Calculated properties

| crystal | symmetry | system | functional | remark | result |
|---|---|---|---|---|---|
| the gas-phase dissociative electron attachment e⁻ + Ge(NH2)4 → Ge(NH2)3 + NH2⁻ | - | - | r2SCAN-D4//ωB97X-D3(BJ) | not checked against measurements | thermochemical threshold at 0 K 2.92 eV |
| methylated a-SiO2 representing SiOCH, with surface densities of 2.8 nm⁻² for Si-CH3 and 1.4 nm⁻² for OH | - | reaction O-H* + AlHMe2 → O-AlHMe* + CH4 (AlHMe2 = hydridodimethylaluminium), in-plane cell area 1.45 nm², pressure of the gas 10 Pa | transition-state theory on rev-vdW-DF2//r2SCAN+rVV10 | this method missed its lab check on sticking probabilities; one patch of a glass that a learned potential made; the slab may have a lower form; with estimated vibrations | log10 of the forward rate constant from the adsorbed state (s⁻¹) at 250 °C 8.5 |
| Al(C2H5) adsorbed on Al/Sc-terminated Al3Sc(111) precovered with 13.8 Al per nm² | - | 1.16 nm² cell | rev-vdW-DF2 | - | sum of net atomic Bader charges over the adsorbate 0.57 e; work function change upon adsorption, ΔΦ -0.10 eV; wavenumber of the stiffest harmonic adsorbate mode 2988 1/cm |
| hydroxylated bixbyite In2O3(111) with 3.4×10¹⁴ cm⁻² bridging OH groups | - | reaction O-H* + InMe3 → O-InMe2* + CH4 (first ligand exchange), 1.78 nm² surface cell | r2SCAN+rVV10 | - | zero-point energy correction to the activation energy from the adsorbed state -0.14 eV; zero-point correction to ETS, with the separated reactants as the zero of energy -0.12 eV; ΔE_ZPE of adsorption, prior to reaction 0.02 eV; ΔZPE of reaction (separated reactants → separated products) -0.03 eV |
| diamond cubic Si | - | Sb_Si–B_Si pair, charge 0, C3v symmetry, local vibrational mode: the highest of 2, 2-fold degenerate | PBEsol at r2SCAN's lattice | - | harmonic frequency calculated in the 64-atom host supercell with one k-point 643 1/cm |
| bare Rh(111) | - | Cl atom (bonded to H, and to Rh of the surface) of intact adsorbed HCl, coverage 1.01 per nm² | r2SCAN ΔSCF on r2SCAN+rVV10 geometries | not checked against measurements; at best metastable, as a reacted form is lower | Cl 2p3/2 binding energy plus the adsorbate-free surface's work function minus the 2p3/2 binding energy of Cl bonded to H in gaseous HCl -1.87 eV; initial-state contribution to the Cl 2p3/2 core-level shift relative to Cl bonded to H in gas-phase HCl, with the work function of the adsorbate-free surface added 1.79 eV; final-state relaxation contribution to the Cl 2p3/2 chemical shift from chlorine bonded to hydrogen in the free HCl molecule, vacuum-referenced by adding the adsorbate-free surface's work function -3.66 eV |
| gas-phase dissociative electron attachment e⁻ + SrCp2 → SrCp⁻ + Cp | - | - | r2SCAN-D4//ωB97X-D3(BJ) | not checked against measurements | thermochemical threshold at 0 K 3.03 eV |
| Cu | No. 225 | [111] tensile test at a constant confining pressure of 8 GPa, other stresses relaxed, stress and strain measured from the hydrostatically compressed state | r2SCAN meta-GGA | past the first instability in r2SCAN | lateral strain ε_lat parallel to [1-10] at 12.5% axial extension -2.3 %; lateral strain ε_lat parallel to [1-10] at 15% axial extension -2.6 %; lateral strain ε_lat parallel to [1-10] at 17.5% axial extension -2.8 %; lateral strain ε_lat parallel to [1-10] at 20% axial extension -3.0 %; lateral strain ε_lat parallel to [1-10] at 22.5% axial extension -3.2 %; lateral strain ε_lat parallel to [1-10] at 25% axial extension -3.4 % |
| gas-phase reaction Mg(acac)2(NHMe2) → Mg(acac)2 + HNMe2 | - | acac: acetylacetonato | a collision-limit estimate on r2SCAN-D4//PBE0-D3(BJ) | not checked against measurements | log10 of the upper-bound first-order rate constant (s⁻¹) in the high-pressure limit at 200 °C 10.4; log10 of the upper-bound first-order rate constant (s⁻¹) in the high-pressure limit at 300 °C 11.7; log10 of the upper-bound first-order rate constant (s⁻¹) in the high-pressure limit at 400 °C 12.7 |
| amorphous Si3N4 with 4.3 NH2 and 4.3 NH per nm², with adsorbed F2 | - | coverage 0.86 per nm², reacted: split into 2 × F (on Si), 1 F-F bond opened | HSE06-D3//r2SCAN+rVV10 | not checked against measurements; one small patch, and a learned potential made the glass; the surface is metastable, as it has a lower form | adsorption energy of the reacted state relative to the gas-phase molecule (negative if exothermic) -5.50 eV |
| hydroxylated m-ZrO2(-111) surface (4.5 bridging OH/nm²) | - | reaction O-H* + Ru(tmm)(CO)3 → O-Ru(CO)3(tmm·H)* (Ru(tmm)(CO)3 = tricarbonyl(trimethylenemethane)ruthenium) at a full inhibitor layer of aniline (bound by aniline + OH* → C6H6N* + H2O; 2.3 per nm²), in-plane cell area 1.33 nm², pressure of the gas 10 Pa | transition-state theory on HSE06-D3(BJ)//r2SCAN+rVV10 | not checked against measurements; from a constrained structure, not a true saddle; the true top may be higher; with estimated vibrations | log10 of the forward rate constant from the adsorbed state (s⁻¹) at 250 °C -4.7 |
| dissociation of SnCl3(NiPr2) into SnCl2(NiPr2) and Cl in the gas phase | - | - | r2SCAN-D4//ωB97X-D3(BJ) | not checked against measurements | BDE(0 K) 3.13 eV |
| CHCHCHCHCH* dissociation to CHCHCH* + C2H2* on CoSi2(111)-Si | - | - | r2SCAN+rVV10//rev-vdW-DF2 | the same calculation in rev-vdW-DF2 missed its lab check | intrinsic activation energy of the surface step, from the adsorbed reactant 0.85 eV |
| amorphous In-Ga-Zn oxide (In:Ga:Zn = 5:1:6) | - | Ga atom (neighbours O at 1.86, 1.91, 1.94, 1.95 and 2.14 Å; nearest metal Zn at 2.89 Å), defect-free, quenched sample 2 | HSE06 ΔSCF on r2SCAN geometries | not checked against measurements; a learned potential made the glass | core-electron binding energy shift ΔCEBE of Ga 2p from the Ga mean in the defect-free film 0.08 eV |
| gas-phase dissociative ionization e⁻ + 4-MeC6H4NH2 → C7H7⁺ (SMILES Cc1cc[c]cc1) + NH2 + 2 e⁻ | - | parent molecule: 4-methylaniline | CCSD(T)//ωB97X-D3(BJ) | - | thermochemical threshold at 0 K 12.50 eV |
| elementary step SiBr2I* + * → SiBrI* + Br* on TaSi2(10-12) with Si termination | - | - | rev-vdW-DF2 | this method missed its lab check | intrinsic activation energy of the surface step, from the adsorbed reactant 0.26 eV |